Computed values

With BEEF-vdW on rev-vdW-DF2 geometries, we obtain for an ordered monolayer of the thiol C11H25NS (R-SH → RS* + ½ H2, R = 11-aminoundecyl) on clean Cu(100) (5.26 molecules/nm², 2 per cell) (remark: not checked against measurements) a work function of the surface without the monolayer of 4.74 eV.